anatase TiO2:Al (2 Al replacing Ti, 1 O vacancy, 8-formula-unit cell), lowest arrangement found, (001) film at 0% biaxial strain, space group P-1, the ideal anatase cell's axes a ≤ b, single domain at 0 K and fixed strain / r²SCAN+rVV10 with PBEsol's Born charges and ε∞ (remark: this method missed its lab check; the anatase cell is partly reconstructed) / mean static permittivity 18.4 / static permittivity normal to the film 18.2 / static permittivity along a 15.8 / static permittivity along b 21.2 / static permittivity along c 18.2
LaPdSn2 (Cmcm), r²SCAN geometry, a < c < b setting / LAK / mean Fermi velocity 6.74 ×10⁵ m/s
beta-gallium(III) oxide, Ni_Ga defect, charge -1, spin 1, on the Ga site with 6 O at a mean 2.00 Å, about Cs symmetry, nucleus: Ga with 6 O at 1.95 to 2.09 Å, 3.06 Å from the atom with the most spin, mean of 2 alike / DFT-HSE06 (remark: the isotropic part lacks core polarization) / isotropic ⁶⁹Ga hyperfine coupling a -6.03 MHz / axial ⁶⁹Ga hyperfine coupling b (A∥ = a + 2b) 0.52 MHz
elementary step H2O* + Cl* → HCl* + OH* on Ni(111) / optB88-vdW//rev-vdW-DF2 (remark: the same calculation in rev-vdW-DF2 missed its lab check) / activation barrier from the separately adsorbed reactants 1.25 eV
a-In–Ga–Zn–O with cation ratio In:Ga:Zn = 1:3:6, Ga atom (with a share of the trapped electrons; neighbours O at 1.83, 1.83 and 1.93 Å; nearest metal Zn at 2.64 Å; 1.58 Å from the defect) at an O vacancy (charge 0; the missing O was bonded to 1 Ga and 3 Zn; nearest metals Ga at 1.6 Å, Zn at 1.6 Å, Zn at 1.9 Å, Zn at 2.5 Å and Zn at 3.3 Å) / HSE06 ΔSCF on r²SCAN geometries (remark: not checked against measurements; a learned potential made the glass) / core-level Ga 2p binding-energy shift (relative to its element's mean in the defect-free film) -0.38 eV
gaseous ZrCp⁻, triplet, anion of: (cyclopentadienyl)zirconium / B2GP-PLYP-D3(BJ)//ωB97X-D3(BJ) / electronic energy of the quintet relative to the triplet 0.31 eV
4H-SiC (P63mc), vacancy of C next to interstitial H, 4H polytype, charge 0, spin 1/2, on the quasi-cubic site of C, about Cs symmetry, nucleus: Si with 4 C at 1.88 to 1.90 Å, 3.14 Å from the atom with the most spin / PBEsol on HSE06 geometries (remark: the isotropic part lacks core polarization) / isotropic ²⁹Si hyperfine coupling a -12.7 MHz / axial ²⁹Si hyperfine coupling b (A∥ = a + 2b) -1.10 MHz
Sc at the Σ5 (310)[001] symmetric tilt grain boundary in fcc Cu, substituting for Cu 1.6 Å from the boundary plane, one solute atom per 0.81 nm² / DFT-r2SCAN (remark: this method missed its lab check) / segregation energy from a substitutional site in bulk Cu (negative if bound) -0.57 eV
CuAl (C2/m), off-center F on the Al site, Al site, Wyckoff position 4i, nearest neighbor Cu at 2.50 Å, β = 125° / PBEsol + defect scattering theory (remark: not checked against measurements) / residual resistivity in the dilute limit (averaged over directions) 13.7 μΩ cm per at.%
wurtzite AlN with Ga on 16.7% of the cation sites and La on 16.7% of the cation sites, stress-free, one quasi-random Al32Ga8La8N48 cell / DFT-HSE06 / static permittivity perpendicular to c (at fixed strain) 11.46 / static permittivity along c (at fixed strain) 13.23
WSi2 (I4/mmm), Au migration by the vacancy mechanism, on W's site, paired with a vacancy of W, rich limits set by the pure elements or spontaneous vacancies, ignoring other compounds / RPBE on r²SCAN geometries (remark: the same calculation in r2SCAN missed its lab check; may not be converged with the cell's size; an upper bound; diffusion in real samples may be far faster) / activation energy of diffusion with equilibrium vacancies (W-rich) 8.82 eV / activation energy of diffusion with equilibrium vacancies (Si-rich) 7.91 eV
Tl (Fm-3m), r2SCAN structure / LAK + Boltzmann transport with a constant mean free path (remark: the same calculation in r2SCAN missed its lab check; the lattice has imaginary phonons at 295 K in one or more functionals) / apparent carrier density from the size of the mean Hall coefficient at 295 K 7.76 ×10²² cm⁻³ / Hall mobility at 295 K per nm of mean free path 1.00 cm²/(V s)
H_i near the a-HfO2/a-SiO2 interface, amorphous HfO2 layer, 4.0 Å away from interface 2, bonded to 1 oxygen when the charge is +1 and to 3 hafnium when it is -1 / DFT-HSE06 (remark: one site in one model; shallow levels aren't counted; its depth differs with its charge) / stable charge with the Fermi level at the VBM of amorphous HfO2 1 e / stable charge with the Fermi level at the CBM of amorphous HfO2 -1 e
elementary step MoO2(NH2)Br2* + H* → MoO2(NH2)Br* + HBr* on β-Mo2N(001) with mixed Mo/N termination / harmonic transition-state theory on rev-vdW-DF2 (remark: this method missed its lab check on barriers; a much lower path may exist; only an estimate, as no saddle converged) / log10 of the forward rate constant in s⁻¹ (200 °C, per site at unit coverages) -8.6 / log10 of the forward rate constant in s⁻¹ (300 °C, per site at unit coverages) -5.1 / log10 of the forward rate constant in s⁻¹ (400 °C, per site at unit coverages) -2.6 / log10 of the backward rate constant in s⁻¹ (300 °C, per site at unit coverages) 2.5
amorphous In-Ga-O with In:Ga = 1:2, O atom (bonded to 1 In and 3 Ga; 3.05 Å from the defect) at an O vacancy holding two H (charge +2; as one H on metal and a hydroxyl; the missing O was bonded to 1 In and 2 Ga; nearest metals Ga at 1.8 Å, In at 2.1 Å, Ga at 2.2 Å, In at 3.3 Å and Ga at 3.6 Å) / DFT-r2SCAN (remark: such values missed their lab check; a learned potential made the glass; the structure isn't a minimum in HSE06) / quadrupole coupling C_Q of ¹⁷O 2.37 MHz / field-gradient asymmetry η 0.28
amorphous Si3N4 with 4.3 NH2 and 4.3 NH per nm², carrying the product of N-H* + Mo(NtBu)2(NMe2)2 → N-Mo(NtBu)2(NMe2)* + HNMe2, H2 adsorbed, 2.33 nm² of surface per supercell / transition-state theory on r²SCAN+rVV10 (remark: not checked against measurements; one patch of a glass that a learned potential made; the slab has a lower form) / Arrhenius activation energy of molecular desorption (250 °C) 0.00 eV / log10 of the prefactor of molecular desorption in s⁻¹ (250 °C) 12.9 / log10 of the rate constant of molecular desorption in s⁻¹ (150 °C) 12.9 / log10 of the rate constant of molecular desorption in s⁻¹ (250 °C) 12.9 / log10 of the rate constant of molecular desorption in s⁻¹ (350 °C) 12.9 / log10 of the rate constant of molecular desorption in s⁻¹ (450 °C) 12.9
tetragonal Hf0.75Zr0.25O2 (P42/nmc) whose O sites are 4.69% vacant, uncompensated, zero pressure, one Hf24Zr8O61 SQS / r²SCAN+rVV10 / effective coordination number of Hf 6.5 / mean bond length of Hf 2.138 Å / effective coordination number of Zr 5.9 / mean bond length of Zr 2.157 Å / effective coordination number of O 3.3 / mean bond length of O 2.142 Å
isolated Mo atom on suspended defect-free graphene, strained 2% biaxially in tension / RPBE on r²SCAN+rVV10 geometries (remark: the same calculation in r2SCAN+rVV10 missed its lab check) / binding energy (at its deepest site, against the free atom, positive if bound) -0.11 eV / energy relative to the free atom (at the transition state for passing through) 6.25 eV
amorphous InGaZnO4, Zn atom (with a share of the trapped electrons; neighbours O at 2.02, 2.05 and 2.08 Å; nearest metal Ga at 2.50 Å; 1.48 Å from the defect) at an O vacancy (charge 0; the missing O was bonded to 1 Ga and 2 Zn; nearest metals Ga at 1.5 Å, Zn at 1.5 Å, Zn at 2.2 Å, Ga at 3.2 Å and Ga at 3.6 Å) / LAK on r²SCAN geometries (remark: such values missed their lab check; a learned potential made the glass) / quadrupole coupling C_Q of ⁶⁷Zn 27.0 MHz / field-gradient asymmetry η 0.43
reaction Ru(C6H6)(chd)* → Ru(C6H6)* + chd* on Ru(0001) precovered with 5.0 O per nm², 1.59 nm² cell, chd: 1,3-cyclohexadiene / harmonic transition-state theory on r²SCAN+rVV10//rev-vdW-DF2 (remark: the same calculation in rev-vdW-DF2 missed its lab check on clean surfaces' barriers; the path may rise further; only an estimate, as no saddle converged; may be too fast, as any rise to the separated fragments isn't counted) / log10 of the forward rate constant in s⁻¹ (200 °C) 0.2 / log10 of the forward rate constant in s⁻¹ (300 °C) 2.3 / log10 of the forward rate constant in s⁻¹ (400 °C) 3.7
homogeneous gas reaction SiHCl3 + SiF2 → SiHF2SiCl3 (bond insertion) / ωB97X-D3(BJ) / Hirshfeld charge on the less positive Si at the reaction site in the product 0.26 e / Hirshfeld charge on the more positive Si at the reaction site in the product 0.42 e
interstitial C defect in the near-interface region of a SiO2/4H-SiC(1-100) stack, a-SiO2, distance to interface 1 = 5.7 Å, q = +2: bonds to 1 O + 1 Si, q = -2: bonds to 1 O + 2 Si / DFT-HSE06 (remark: one site in one model; this method missed its lab check) / isotropic C-13 hyperfine coupling of the atom with the most spin (charge state -1) 64.5 MHz
Ru6 adsorbed on clean wurtzite ZnO(10-10), lowest-lying isomer found, unreacted with the support / HSE06+D3(BJ)//r²SCAN+rVV10 (remark: the same calculation in r2SCAN+rVV10 missed its lab check; the program warned about an electronic state) / binding energy per atom against free atoms (positive if bound) 3.65 eV
clean α-Al2O3(0001), surface Al atom (bonded to 6 O; 1.0 Å below the surface's top heavy atom; one of 7 alike) / HSE06 ΔSCF on r²SCAN+rVV10 geometries (remark: its calibration, in a metal, may not carry over) / core-level Al 2p3/2 binding energy (from the vacuum level, calibrated to one measured line) 78.06 eV
niobium tin carbide MAX phase / r²SCAN + Boltzmann transport (remark: this method missed its lab check) / electron mean free path at 295 K, as ρλ over the phonon-limited resistivity (along a) 6.95 nm / electron mean free path at 295 K, as ρλ over the phonon-limited resistivity (along c) 5.97 nm / current-weighted electron mean free path at 295 K (along a) 7.33 nm / current-weighted electron mean free path at 295 K (along c) 6.51 nm
a-In–Ga–Zn–O with cation ratio In:Ga:Zn = 1:1:2, 90 O atoms, undefected host, quenched structure no. 1 / DFT-r2SCAN (remark: not checked against measurements; a learned potential made the glass) / mean initial-state O 1s binding-energy shift (of the 6 bonded to 2 Ga and 1 Zn, relative to the mean of all) 0.03 eV / mean initial-state O 1s binding-energy shift (of the 5 bonded to 1 Ga and 2 Zn, relative to the mean of all) -0.27 eV / mean initial-state O 1s binding-energy shift (of the 4 bonded to 1 Ga and 3 Zn, relative to the mean of all) 0.30 eV / mean initial-state O 1s binding-energy shift (of the 3 bonded to 2 In and 1 Ga, relative to the mean of all) -0.37 eV / mean initial-state O 1s binding-energy shift (of the 7 bonded to 2 In, 1 Ga and 1 Zn, relative to the mean of all) 0.23 eV / mean initial-state O 1s binding-energy shift (of the 3 bonded to 2 In and 1 Zn, relative to the mean of all) -0.54 eV
Pca2₁ Hf0.5Zr0.5O2 with 6.25% Ce on the cation sites, (111) film, -3% biaxial strain, Hf15Zr15Ce2O64 SQS cell, single domain, axis 1 = long axis, axis 3 ∥ P (fluorite reference) / DFT-PBEsol (remark: not checked against measurements) / elastic constant C11 419 GPa / elastic constant C22 402 GPa / elastic constant C33 377 GPa / elastic constant C23 143 GPa / elastic constant C13 148 GPa / elastic constant C12 185 GPa
ZnO:Mg (16.7 cat%), layered hexagonal structure with the layers fixed flat, zero pressure, one Zn40Mg8O48 SQS / r²SCAN+rVV10 (remark: not checked against measurements) / energy relative to the wurtzite phase 76.1 meV per formula unit
bare Mo(110) slab, surface Mo atom (bonded to 10 Mo, and to W of the adsorbate; level with the adsorbate-free surface's top heavy atom; one of 2 alike) beside the adsorbed product of the step WF4* → WF3* + F* (earlier: WF6 dissociates at its bond to F, then the fragment gives F to the face), coverage 0.89 × 10¹⁴ cm⁻² / r²SCAN+rVV10 (remark: the product may have lower forms) / shortest bond length Mo-Mo 2.66 Å / longest bond length Mo-Mo 3.22 Å / bond length Mo-W (to the adsorbate) 2.55 Å
splitting of the germanium–hydrogen bond of Ge(GeH3)2(SiH3)–H (a cluster mimicking SiGe) by the OH⁻ anion in water, microsolvated by 3 additional H2O, c(etchant) = 1 mol/L, direct path without an adduct / r²SCAN-D4/SMD//B3LYP-D4 (remark: this method missed its lab check) / Gibbs energy of the reactant complex relative to the separated reactants (25 °C) 31.9 kJ/mol / Gibbs energy of the intermediate relative to the separated reactants (with the bond broken and a new group on the center, 25 °C) 112.1 kJ/mol / Gibbs energy of the second transition state relative to the separated reactants (H transfer, 25 °C) 107.6 kJ/mol / Gibbs energy of the product complex relative to the separated reactants (25 °C) 17.3 kJ/mol
bare RuAl(110), C atom (bonded to O, and to Ru of the surface) of intact adsorbed CO, coverage 1.00 per nm² / PBEsol ΔSCF on r²SCAN+rVV10 geometries (remark: its lab check passed, but had no case like this) / core-level C 1s binding energy (from the Fermi level, calibrated to one measured line) 285.69 eV
isolated slab with 4 metal-atom layers built from bulk non-polar Pbcn Hf0.5Zr0.5O2 in the (111) orientation, indexed with a = 4.9 Å, b = 5.7 Å, c = 5.2 Å, alternating Hf/Zr layers, no adsorbates / one-shot HSE06 on r²SCAN+rVV10 orbitals and geometries (remark: not checked against measurements; it may have no barrier to the lower form; only metastable) / surface energy (mean of both faces) 1.29 J/m2 / energy relative to the bulk monoclinic (P21/c) phase 569.2 meV per cation